PW91 predicts that PdCo2Fe3 (space group P4/mmm) has a net spin moment of 2.1 μB per atom. MACE-MPA-0 (machine-learned potential) gives Cu2AgNaBa2O4 (space group P-1) a G_H of 13.29 GPa, an E_VRH of 36.01 GPa, a Γ-point frequency of the computational cell's topmost phonon branch of 572.4 cm-1, a Poisson's ratio (Voigt–Reuss–Hill average) of 0.355, a v_L (polycrystal) of 3.368 km s⁻¹ and a shear sound speed (polycrystalline) of 1.596 km s⁻¹. PBE+D3(BJ) gives a neutral vacancy on the sulfur sublattice in 1T-NbS2 (space group P-3m1) (27-atom supercell at +1% (0001) epitaxial strain) a DOS within ~0.4 eV of E_F of 0.434 states/eV per atom. DFT (PBEsol) gives W2SSe3 (space group P3m1) a calculated widest DOS gap near the Fermi level E_F of 0.767 eV and a calculated energy separation between the highest filled and lowest empty states of 0.767 eV.